- SrTiN$_2$O$_8$ (C2/c), -3.6% equibiaxial strain in (100), other strain components zero: PBEsol hole effective mass (harmonic mean over directions) 1.455 m₀, strain energy E$_s$ 24.31 meV/atom, avg. in-plane stress (+ = tension) -9.390 GPa
- C14H12N2S4 (P-1): rVV10 (remark: doubtful) hole effective mass (harmonic mean over directions) 4.430 m₀
- Cs3Rb2CuBiSb (R3m), at 4 GPa: GLLB-SC hole effective mass (harmonic mean over directions) 1.151 m₀
- C$_3$H$_6$N$_8$ (P$\bar{1}$), at 1 gigapascals: r2SCAN (remark: doubtful) hole effective mass (harmonic mean over directions) 2.983 m₀
- zinc blende cadmium sulfide (F$\bar{4}$3m), [110]–[001] shear strain: +1.5%: LDA (VWN) hole effective mass (harmonic mean over directions) 0.237 m₀; vs lab value: unstrained CdS (P63mc): hole mass 0.8 m_e (density-of-states)
- InSH (Pm), +2% uniaxial deformation along [001], cell otherwise fixed: rev-vdW-DF2 hole effective mass (harmonic mean over directions) 2.384 m₀, strain energy E$_s$ 1.305 meV/atom, uniaxial tensile stress (negative in compression) 1.083 GPa
- C2H6Hg (P21/c), +2.25% shear strain between [001] and [010]: r2SCAN+D3(BJ) (remark: doubtful) hole effective mass (harmonic mean over directions) 1.361 m₀
- R-niobium pentoxide, +1.5% equibiaxial strain in (100), other strain components zero: r2SCAN+rVV10 hole effective mass (harmonic mean over directions) 1.964 m₀, strain energy E$_s$ 6.589 meV/atom, avg. in-plane stress (+ = tension) 4.748 GPa
- zinc telluride (ZnTe) (F$\bar{4}$3m): GLLB-SC hole effective mass (harmonic mean over directions) 0.206 m₀; vs lab value: hole mass 0.6 m_e (300 K)
- AgZn$_2$GaTe$_4$ (I$\bar{4}$2m): N12 hole effective mass (harmonic mean over directions) 0.176 m₀
- Li$_2$KICl$_2$ (I$\bar{4}$2m): r2SCAN (remark: doubtful) hole effective mass (harmonic mean over directions) 2.146 m₀
- BaLuCuS$_2$Se (Cmcm), cell parameters taken from BaLaCuS$_2$Se: r2SCAN (remark: doubtful) hole effective mass (harmonic mean over directions) 0.756 m₀
- NaAgI$_6$ (P$\bar{1}$), +1.5% equibiaxial strain in (001), other strain components zero: MS-PBEl (remark: doubtful) hole effective mass (harmonic mean over directions) 1.073 m₀
- wurtzite AlN (P63mc), +4.5% shear strain between [1-100] and [11-20]: HSEsol (remark: doubtful: the result may have an error that comes from the set-up or the analysis) hole effective mass (harmonic mean over directions) 0.689 m₀
- CsBiSSe (R3m): r2SCAN+SOC (remark: doubtful) hole effective mass (harmonic mean over directions) 0.749 m₀
- Zn$_3$InAlSe$_6$ (R3), under biaxial strain of -1.5% in the (0001) plane: r2SCAN+D3(BJ) hole effective mass (harmonic mean over directions) 0.653 m₀